First-principles data

Cd8SeTe7 (Pmm2) by DFT-HSE06 -> calculated direct gap E_g,dir 1.375 eV
tetragonal B₄P₃As (I4̄2m) by DFT-HSE06 -> calculated direct gap E_g,dir 2.062 eV